Computed values

SnGe₁₁ in R3, Va_Ge[0] defect (site 4 of 7), 48-atom cell, Sn-rich growth conditions by DFT-PBEsol → formation energy 1.91 eV
AgAlGeS₄ in I4̄, Va_S[0] defect, 35-atom cell, chemical potentials of the pure elements by DFT (LDA) → formation energy 2.46 eV
Sc₆PdSi₂ in P31m, Va_Sc[0] defect (11-fold site), 27-atom cell, chemical potentials of the pure elements by hybrid DFT (HSE06) (remark: doubtful: it includes the strain energy of another functional's geometry) → formation energy 1.69 eV
InGa5TeSe5, neutral Se vacancy (site 1 of 5) in a sheet, 36-atom cell, from the pure elements by DFT (LDA) (remark: doubtful: it includes the strain energy of another functional's geometry) → formation energy 2.68 eV